First-principles data

When Ga on In's site next to interstitial O in bixbyite In2O3 in Ia-3 (charge 0, on the In site with 6 O at 2.13 to 2.23 Å) is calculated with r2SCAN meta-GGA (remark: such values missed their lab check, which had only other elements), the initial-state In 3d BE shift vs. pristine bulk (one atom, 3.1 Å from defect center) is 0.06 eV, the initial-state In 3d BE shift vs. pristine bulk (one atom, 3.2 Å from defect center) is -0.03 eV, the In 3d binding energy shift from the defect-free crystal in the initial-state approximation, for one atom 3.3 Å from the defect centre (lower value of 2 site types at this distance) is 0.01 eV, the In 3d BE shift vs. defect-free bulk in the initial-state approximation (single atom 3.3 Å from the defect centre, higher-valued of 2 environments at this distance) is 0.11 eV, the initial-state In 3d BE shift vs. pristine bulk (one atom, 3.4 Å from defect center) is 0.08 eV and the initial-state In 3d BE shift vs. pristine bulk (one atom, 4.0 Å from defect center) is 0.11 eV.
When the reaction CH3* + H* → CH2* + H2(g) (elimination from an adsorbed fragment; the group's H leaves with the other site's H, and its C atom bonds to that site) at an atom of a step's edge and the lower terrace's nearest (Si-CH3 and C-H) on bilayer-stepped 4H-SiC(000-1), otherwise H-saturated (A = 2.62 nm² per surface cell) is calculated with r2SCAN+rVV10, the zero-point vibrational energy correction to the barrier height is -0.32 eV and the ZPE contribution to the reaction energy, taken to the separated products is -0.29 eV.
When the reaction Al(CH3)2* + RuCl2(CO)3* → Al(CH3)2Cl* + RuCl(CO)3* on Al-terminated RuAl(100) is calculated with rev-vdW-DF2 (remark: this method puts whole depositions too far uphill), the ΔE_r (each adsorbed species calculated separately) is -1.31 eV.
We ran HSE06 on r2SCAN+rVV10 geometries on a (111) superlattice of perovskite SrTiO3 and SrHfO3 (1 and 1 cation planes in turn, stress-free) (remark: not checked against measurements) and found that its energy with respect to 0.5 SrTiO3 + 0.5 SrHfO3 in their perovskite phases is 59.4 meV per formula unit.